First-principles data

* tetragonal zirconium titanium nitride Zr5Ti2N7 (I4/mmm, No. 139), Ta-on-Zr substitution (site 2 of 3), 20% Ta doping: LDA mean density of states in a window of roughly ±0.4 eV centred on E_F 0.397 states/eV per atom